Simulation summary

Q: What does HSE06-D3(BJ)//r2SCAN+rVV10 give for the reaction [C4H10N]* + HfCl4 → Cl* + [C4H10N]HfCl3 at a full inhibitor layer of butylamine (bound by BuNH2 + OH* → C4H10N* + H2O; 4.2 per nm²), less one molecule per cell, on amorphous HfO2 with 6.7 OH/nm² (1.19 nm² cell) (remark: not checked against measurements; in the adsorbed product the ligand only bridges to the surface; one patch of a glass that a learned potential made)?
A: The reaction energy to the adsorbed products, relative to the separated reactants is -1.54 eV.

Task: estimate the rev-vdW-DF2 result for the reaction CH2CH* → CH2C* + H* on Si-terminated ZrSi2(021) (axes c < a < b) (remark: not checked against measurements).
Answer: reaction energy with each species adsorbed separately 0.28 eV

Task: estimate the optB88-vdW//rev-vdW-DF2 result for the elementary step SiClF* → SiCl* + F* at the Co/Si-terminated (100) surface of CoSi (remark: not checked against measurements).
Answer: reaction energy with each species adsorbed separately 0.21 eV

Task: estimate the rev-vdW-DF2 result for the dissociation of adsorbed CH2CCHCCH into adsorbed CHCCHCCH and H on Mo(321) (remark: not checked against measurements).
Answer: reaction energy with each species adsorbed separately -0.47 eV

Q: What does r2SCAN+rVV10 give for the reaction BuSH → SH* + C4H9* (BuSH = butanethiol) on H/Co(0001) (θ = 1 ML, fcc hollows) (0.84 nm² cell) (remark: not checked against measurements)?
A: The reaction energy to the adsorbed products, relative to the separated reactants is 0.99 eV.

Task: estimate the rev-vdW-DF2 result for the elementary step SiH3N(C(CH3)(NCH(CH3)2))(CH(CH3)2)* → SiH2N(C(CH3)(NCH(CH3)2))(CH(CH3)2)* + H* over CoSi2(111) with Si termination (remark: not checked against measurements).
Answer: reaction energy with each species adsorbed separately -1.47 eV

Task: estimate the optB88-vdW//rev-vdW-DF2 result for the reaction CHOH* → HCO* + H* on Ni/Si-terminated NiSi(010) (axes b < a < c) (remark: not checked against measurements).
Answer: reaction energy with each species adsorbed separately -0.79 eV

Task: estimate the r2SCAN+rVV10 result for the reaction SiH2(g) + H* → SiH3* (insertion in a surface bond) at a surface Si atom on Si(001)-(2×1)-H surface (2.36 nm² cell) (remark: not checked against measurements; a structure isn't fully relaxed).
Answer: energy change on going from the separated reactants to the product -2.98 eV

Q: What does RPBE//rev-vdW-DF2 give for the reaction Ru(C2H5)Cp(CO)2* → RuCp(CO)2* + C2H5* on Ru(0001) (remark: this method puts whole depositions too far uphill)?
A: The reaction energy with each species adsorbed separately is -1.17 eV.

Task: estimate the r2SCAN+rVV10 result for the reaction O-H* + O-SiHCl2* → (O)2SiHCl* + HCl (later ligand exchange; following O-H* + SiHCl3 → O-SiHCl2* + HCl; the grafted Si is bonded to one O of the surface) on amorphous InGaZnO4 with 6.9 OH/nm² (1.16 nm² cell) (remark: not checked against measurements; may be largely strain; one patch of a glass that a learned potential made).
Answer: ΔE_rxn (separated products) 0.23 eV, E_rxn, adsorbed final state, no desorption -0.25 eV and E_des of the gaseous product 0.48 eV

Task: estimate the rev-vdW-DF2 result for the surface reaction SiH3N(C(CH3)(NCH3))(CH3)(ads) → SiH2N(C(CH3)(NCH3))(CH3)(ads) + H(ads) on RuSi(110) (CsCl structure type, Ru/Si termination) (remark: not checked against measurements).
Answer: reaction energy with each species adsorbed separately -0.20 eV

Task: estimate the r2SCAN+rVV10//rev-vdW-DF2 result for the surface reaction Ti(C2H5)F3(a) → TiF3(a) + C2H5(a) over Al-terminated TiAl(110) (γ phase) (remark: this method puts whole depositions too far uphill; the energy of spin polarization is rev-vdW-DF2's; the slab's lower magnetic state isn't used).
Answer: reaction energy with each species adsorbed separately 0.86 eV

Task: estimate the r2SCAN+rVV10//rev-vdW-DF2 result for the step in which adsorbed CH2 and adsorbed O react to give adsorbed CH and adsorbed OH on Ir(111) (remark: not checked against measurements).
Answer: reaction energy with each species adsorbed separately -0.56 eV

Q: What does r2SCAN on r2SCAN+rVV10 geometries give for the reaction Si-C + NH3 → Si-NH2 + H-C of one molecule with one Si-C bond in a-SiCN:H (21 at.% H, Si46N32C26H28) (lowest found in a search over such bonds) (remark: the same calculation in r2SCAN+rVV10 missed its lab check on reaction energies; the glass is a bond-switching model; this glass's gap and easiest reactions may be those of defects)?
A: The energy of reaction from the separated gas molecule and glass, negative when energetically favored is -0.80 eV.

Task: estimate the optB88-vdW//rev-vdW-DF2 result for the reaction SiI3CH3* → SiI2CH3* + I* on Cu(111) (remark: not checked against measurements).
Answer: reaction energy with each species adsorbed separately -0.53 eV

Q: What does RPBE//rev-vdW-DF2 give for the reaction CO* → C* + O* on Si-terminated MnP-type RhSi(011) (axes b < a < c) (remark: not checked against measurements)?
A: The reaction energy with each species adsorbed separately is 1.65 eV.

Task: estimate the optB88-vdW//rev-vdW-DF2 result for SiBr2* dissociation to SiBr* + Br* over the hexagonal MoSi2(10-11) surface with Si termination (remark: not checked against measurements; the surface itself rearranges).
Answer: reaction energy with each species adsorbed separately -0.46 eV

Task: estimate the optB88-vdW//rev-vdW-DF2 result for the reaction (Cp)* → cyclo[CCHCHCHCH]* + H* on Ni-terminated δ-Ni2Si(100) (axes b < a < c) (remark: not checked against measurements).
Answer: reaction energy with each species adsorbed separately 0.74 eV

Task: estimate the optB88-vdW//rev-vdW-DF2 result for Al(C2H5)F(ads) → AlF(ads) + C2H5(ads) on mixed-terminated (Al/Ir) IrAl(110) (remark: this method puts whole depositions too far uphill).
Answer: reaction energy with each species adsorbed separately 0.07 eV

Task: estimate the PBE0-D3(BJ) on r2SCAN+rVV10 geometries result for the reaction Al-O + NH3 → Al-NH2 + H-O of one molecule with one Al-O bond in amorphous Al2O3 (at one 1.83 Å bond picked for a low transition state, with the attacked Al bonded to 5 O, and the leaving O to 3 Al at angles of 118° and 148° to the bond) (remark: the same calculation in r2SCAN+rVV10 missed its lab check on reaction energies; a learned potential made the glass; other bonds change too; the search is unsure in glasses with a metal; includes a lasting rearrangement of the glass).
Answer: energy of reaction from the separated gas molecule and glass, negative when energetically favored -0.02 eV

Task: estimate the RPBE//rev-vdW-DF2 result for SiBrI_ads → SiBr_ads + I_ads on silicon-terminated TiSi2(111) with the C54 structure (remark: not checked against measurements).
Answer: reaction energy with each species adsorbed separately -0.05 eV

Q: What does optB88-vdW//rev-vdW-DF2 give for the reaction Al(EtCp)* → Al* + (EtCp)* on Al-terminated RuAl(100) (remark: this method puts whole depositions too far uphill)?
A: The reaction energy with each species adsorbed separately is -0.35 eV.

Task: estimate the optB88-vdW//rev-vdW-DF2 result for Si3H8* → SiH3SiHSiH3* + H* on Si-terminated TiSi(210) (b < c < a) (remark: not checked against measurements; an adsorbate has partly split).
Answer: reaction energy with each species adsorbed separately -0.06 eV

Q: What does r2SCAN+rVV10//rev-vdW-DF2 give for AlH(CH3)2(ads) → AlH(CH3)(ads) + CH3(ads) on mixed-terminated (Al/Rh) RhAl(110) (remark: this method puts whole depositions too far uphill; a bond is so stretched that an adsorbate may be little more than its pieces)?
A: The reaction energy with each species adsorbed separately is -0.35 eV.

Q: What does RPBE//r2SCAN+rVV10 give for the reaction SiCl3* + H* → SiCl2* + HCl(g) (elimination from an adsorbed fragment; the group's Cl leaves with the other site's H, and its Si atom bonds to that site) at two bonded surface atoms (Ge-SiCl3 and Ge-H) on H-terminated Si(110) (except at the reaction site) (1.25 nm² cell) (remark: not checked against measurements)?
A: The reaction energy to the separated products is 1.79 eV, the reaction energy (to the adsorbed products, before desorption) is 1.90 eV and the desorption energy E_des of the gaseous product is -0.11 eV.

Q: What does RPBE//rev-vdW-DF2 give for breakdown of CHCHCHCHCHCHCCH already adsorbed on Al-terminated θ-CuAl2(001) into co-products CHCHCHCHCCH* and C2H2* (remark: not checked against measurements)?
A: The reaction energy with each species adsorbed separately is -0.04 eV.

Q: What does PBE0-D3(BJ) on r2SCAN+rVV10 geometries give for the reaction Si-OH + NH3 → Si-NH2 + H2O of one molecule with one Si-OH bond in amorphous SiO2 with one OH group to six Si (modelled as Si36O75H6) (mean over 3 typical bonds) (remark: the same calculation in r2SCAN+rVV10 missed its lab check on reaction energies; the glass is a bond-switching model)?
A: The net reaction energy (zero at infinitely separated molecule and glass, byproduct evolved as free gas, exothermic negative) is 0.41 eV.

Task: estimate the r2SCAN+rVV10//rev-vdW-DF2 result for the reaction MoF* → Mo* + F* on Mo/N-terminated β-Mo2N(001) (remark: this method puts whole depositions too far uphill).
Answer: reaction energy with each species adsorbed separately 0.77 eV

Q: What does r2SCAN+rVV10//rev-vdW-DF2 give for Ti(C6H6)2* → Ti(C6H6)* + C6H6* on Al-terminated Al3Ti(110) (remark: this method puts whole depositions too far uphill)?
A: The reaction energy with each species adsorbed separately is -1.31 eV.

Q: What does RPBE//rev-vdW-DF2 give for the reaction SiH4* → SiH3* + H* on Rh(111) precovered with 1.9 acac per nm² (1.57 nm² cell, acac: acetylacetonate) (remark: not checked against measurements; an adsorbed state may be short-lived; it may split as it lands)?
A: The reaction energy with each species adsorbed separately is -1.75 eV.

Task: estimate the rev-vdW-DF2 result for the reaction BHF* → BH* + F* on W(110) (remark: not checked against measurements).
Answer: reaction energy with each species adsorbed separately 0.14 eV

Task: estimate the optB88-vdW//r2SCAN+rVV10 result for the reaction [C2H3O2]* + Hf(NMe2)4 → NMe2* + [C2H3O2]Hf(NMe2)3 (Hf(NMe2)4 = tetrakis(dimethylamido)hafnium) at a full inhibitor layer of acetic acid (bound by AcOH + NH2* → C2H3O2* + NH3; 4.3 per nm²), less one molecule per cell, on amorphous Si3N4 surface with 4.3 NH2 nm⁻² and 4.3 NH nm⁻² (1.16 nm² cell) (remark: not checked against measurements; its edge-sharing tetrahedra may be unusually reactive; one patch of a glass that a learned potential made; the slab has a lower form).
Answer: reaction energy to the adsorbed products, relative to the separated reactants -1.91 eV